DFT results

| Compound | Symmetry | Case | Functional | Remark | Result |
|---|---|---|---|---|---|
| Sr8Bi3SbTe2 | C2 | neutral Vac_Te | r²SCAN+rVV10 | - | change of the net moment by a vacancy 0.00 μB |
| Mg4AgPb3 | P4/mmm | - | r²SCAN | - | bulk modulus 47 GPa |
| ordered Cd0.5Zn0.5S | Pna2_1 | - | r²SCAN+rVV10 | - | calculated band gap 2.05 eV |
| ScNi4Sn (111) | F-43m | spin polarization neglected | r²SCAN | - | surface energy 1.65 J/m² |
| Li2Ni4GeSi | Pmmn | - | r²SCAN+rVV10 | - | energy of formation -0.40 eV per atom |
| Cs4GeO4 | C2/c | - | the study of doping limits (r²SCAN, against HSE06's band edges) | - | p-type doping limit above the valence-band top 0.66 eV; n-type doping limit below the conduction-band bottom 0.26 eV |
| Rb2KRh2I9 | P-3m1 | - | vdW-DF-cx | - | net moment 0.00 μB per atom |
| SrPr2Al2O7 | I4/mmm | (001) surface, against: Si | band alignment in G0W0 (on r²SCAN's bands) | 4f levels left out | ionisation energy by G0W0 5.80 eV; electron affinity by G0W0 0.35 eV; barrier for electrons from silicon by G0W0 at the most stable face 4.27 eV; barrier for holes from silicon by G0W0 at the most stable face -0.13 eV; limiting barrier from silicon by G0W0 -0.13 eV |
| CsPd2S3 | R-3m | - | r²SCAN+rVV10 | - | bulk modulus 36 GPa |
| Hf4Cu7ZnSi8 | P-42m | - | r²SCAN | - | net moment 0.00 μB per atom |
| NaSnB3 | R-3m | - | r²SCAN | - | net moment 0.00 μB per atom |
| NbFe2 (210) | Fd-3m | - | r²SCAN | - | surface energy 2.77 J/m² |
| InSbO4 | I41md | - | r²SCAN | - | shear modulus 75 GPa; Young's modulus 198 GPa |
| TlLaSi2O6 (11-1) | C2/c | - | r²SCAN | - | ionization potential 5.67 eV |
| BaGdB3C3F | Cmce | - | r²SCAN | the magnetic order is undecided | largest atomic moment 6.95 μB; magnetisation 0.00 T; size of the spin polarisation at Fermi level 0.00 %; lead of parallel spins over the best other order -11 meV per magnetic atom |
| Sr2BiRuO6 | C2/m | - | r²SCAN | - | energy of formation -2.03 eV per atom |
| CuTaWO6 | P-42_1m | - | r²SCAN+U | - | calculated band gap 1.16 eV |
| Co3Zn2 | P4_12_12 | - | r²SCAN | - | density 8.52 g/cm³; cohesive energy 3.42 eV/atom; states at Fermi level 0.44 per eV per atom |
| ZnPtO3 (0001) | R-3 | - | r²SCAN | - | surface energy 0.49 J/m² |
| Hf4PdAu | P4/mmm | - | r²SCAN | - | shear modulus 56 GPa; Young's modulus 149 GPa |
| AuIn2S3Cl | R-3m | - | HSE | - | calculated least direct gap 1.11 eV |
| CsTcO4 | Pbcn | - | r²SCAN+rVV10 | - | density 4.00 g/cm³; energy above competing phases 24 meV/atom; cohesive energy 4.99 eV/atom |
| Zn5In4N6 | R-3m | - | r²SCAN | - | volume 15.9 Å³ per atom |
| La3SnN | Pm-3m | - | r²SCAN+rVV10 | - | bulk modulus 77 GPa |